{"compound": "monoclinic La₆SbAs₃P₂", "space_group": "C2/m, no. 12", "method": "HSE06 hybrid DFT", "computed band gap with spin-orbit coupling [eV]": 0.00}
{"compound": "orthorhombic triiron nitride (Fe₃N)", "space_group": "C222₁, no. 20", "method": "r2SCAN meta-GGA", "plasma frequency [eV]": 2.40, "rms Fermi velocity [×10⁵ m/s]": 2.27, "resistivity times mean free path [×10⁻¹⁶ Ω m²]": 20.8, "lowest plasma frequency [eV]": 2.22, "highest plasma frequency [eV]": 2.61, "resistivity times mean free path along best axis [×10⁻¹⁶ Ω m²]": 17.7}
{"compound": "tetragonal Y₂Pd₄Ga₃Ge", "space_group": "P4̄m2, no. 115", "method": "r2SCAN meta-GGA", "elastic constant (C11) [GPa]": 145, "elastic constant (C12) [GPa]": 92.2, "elastic constant (C13) [GPa]": 111, "elastic constant (C33) [GPa]": 157, "elastic constant (C44) [GPa]": 45.5, "elastic constant (C66) [GPa]": 28.5}
{"compound": "tetragonal MgZnSnSe₄", "space_group": "I4̄, no. 82", "method": "r2SCAN+rVV10", "hole mass (in the ab plane) [m_e]": 0.86, "hole mass (along c) [m_e]": 0.98}
{"compound": "triclinic CsIrHBr₆", "space_group": "P1, no. 1", "method": "HSE06 hybrid DFT", "computed band gap [eV]": 0.98}
{"compound": "rhombohedral Sc₈C₃NS₃", "space_group": "R3̄m, no. 166", "method": "r2SCAN meta-GGA", "mean Bader charge (Sc) [e]": 1.68, "mean Bader charge (C) [e]": -2.24, "mean Bader charge (N) [e]": -1.91, "mean Bader charge (S) [e]": -1.49}
{"compound": "rhombohedral Sc₄NiRh₂Zn", "space_group": "R3̄m, no. 166", "method": "r2SCAN meta-GGA", "states at the Fermi level [per eV per atom]": 0.56}
{"compound": "orthorhombic La₃PtGa₁₀", "space_group": "Pmmm, no. 47", "method": "r2SCAN meta-GGA", "plasma frequency [eV]": 3.18, "rms Fermi velocity [×10⁵ m/s]": 5.32, "resistivity times mean free path [×10⁻¹⁶ Ω m²]": 27.2, "lowest plasma frequency [eV]": 2.00, "highest plasma frequency [eV]": 3.68, "resistivity times mean free path along best axis [×10⁻¹⁶ Ω m²]": 20.2}
{"compound": "tetragonal MgTi₃Pd₁₂", "space_group": "P4/mmm, no. 123", "method": "r2SCAN meta-GGA", "mean Bader charge (Mg) [e]": 1.60, "mean Bader charge (Ti) [e]": 1.59, "mean Bader charge (Pd) [e]": -0.53}
{"compound": "CrB-type niobium monoboride", "method": "r2SCAN meta-GGA", "width of hyperbolic range [eV]": 0.00, "mean interband ε2 from 800 to 2500 nm": 34}
{"compound": "monoclinic MnRhSb₆", "space_group": "C2/m, no. 12", "method": "r2SCAN+rVV10", "bulk modulus [GPa]": 67}
{"compound": "Ca3RhN3", "space_group": "Cmcm", "method": "HSE06 hybrid DFT", "computed band gap [eV]": 0.67}